DFT results

crystal  symmetry  system  method  ionization potential [eV]  experiment
K2TiF6  P-3m1  (10-10) surface, 9.9 Å film  GGA-PBEsol  7.5  -
AlGaTeO6(100) slab  P-421m  thickness t = 6.9 Å  r²SCAN  8.1  -
zinc-blende GaP  F-43m  (110) surface, 9.6 Å film  GGA-PBEsol  5.3  ionisation energy = 5.98 eV (single crystal, (110) face, 1x1 surface)
GaBP2(100) slab  P-4m2  thickness t = 15.8 Å  r²SCAN+rVV10  4.9  -